First-principles data

r2SCAN+U gives a (10-2)-oriented BaCrF7Mg surface (P21/c) a surface energy of 0.56 J/m².